DFT results

We ran r2SCAN+rVV10 on polar orthorhombic (Pca21) ZrO2 with In on 12.5% of the cation sites and compensating vacancies on 3.12% of the O sites (stress-free, one quasi-random Zr28In4O62 cell) and found that its average dynamical charge of In, Born (transverse) is 3.59 e, its average dynamical charge of Zr, Born (transverse) is 5.30 e and its average dynamical charge of O, Born (transverse) is -2.63 e.
We ran r2SCAN+rVV10 on tetragonal (P42/nmc) Hf0.5Zr0.5O2 co-doped with 12.5 at.% In and 12.5 at.% Ta (cation basis) (stress-free, one quasi-random Hf12Zr12In4Ta4O64 cell) (remark: the tetragonal cell is distorted, and is tetragonal only on average) and found that its average dynamical charge of In, Born (transverse) is 3.62 e, its average dynamical charge of Hf, Born (transverse) is 5.31 e, its average dynamical charge of Zr, Born (transverse) is 5.37 e, its average dynamical charge of Ta, Born (transverse) is 6.16 e and its average dynamical charge of O, Born (transverse) is -2.61 e.
When monoclinic (P21/c) HfO2 with In on 18.8% of the cation sites and compensating vacancies on 4.69% of the O sites (stress-free, one quasi-random Hf26In6O61 cell) is calculated with r2SCAN+rVV10, the average dynamical charge of In, Born (transverse) is 3.48 e, the average dynamical charge of Hf, Born (transverse) is 5.03 e and the average dynamical charge of O, Born (transverse) is -2.49 e.
We ran r2SCAN+rVV10 on polar orthorhombic (Pca21) ZrO2 with In on 3.12% of the cation sites and Nb on 3.12% of the cation sites (stress-free, one quasi-random Zr30InNbO64 cell) and found that its average dynamical charge of In, Born (transverse) is 3.74 e, its average dynamical charge of Zr, Born (transverse) is 5.38 e, its average dynamical charge of Nb, Born (transverse) is 6.27 e and its average dynamical charge of O, Born (transverse) is -2.68 e.
We ran r2SCAN+rVV10 on m-phase ZrO2 (P21/c) containing indium at 3.12% and tantalum at 3.12% of all cations (stress-free, one quasi-random Zr30InTaO64 cell) and found that its average dynamical charge of In, Born (transverse) is 3.71 e, its average dynamical charge of Zr, Born (transverse) is 5.30 e, its average dynamical charge of Ta, Born (transverse) is 6.29 e and its average dynamical charge of O, Born (transverse) is -2.64 e.
When tetragonal (P42/nmc) HfO2 with In on 12.5% of the cation sites and Nb on 12.5% of the cation sites (stress-free, one quasi-random Hf24In4Nb4O64 cell) is calculated with r2SCAN+rVV10 (remark: the tetragonal cell is distorted, and is tetragonal only on average), the average dynamical charge of In, Born (transverse) is 3.64 e, the average dynamical charge of Hf, Born (transverse) is 5.27 e, the average dynamical charge of Nb, Born (transverse) is 6.01 e and the average dynamical charge of O, Born (transverse) is -2.58 e.
We ran r2SCAN+rVV10 on monoclinic (P21/c) HfO2 with In on 6.25% of the cation sites and compensating vacancies on 1.56% of the O sites (clamped to the polar phase's (001) plane at -2% biaxial strain, in its own lowest orientation, one quasi-random Hf30In2O63 cell) and found that its average dynamical charge of In, Born (transverse) is 3.50 e, its average dynamical charge of Hf, Born (transverse) is 5.12 e and its average dynamical charge of O, Born (transverse) is -2.55 e.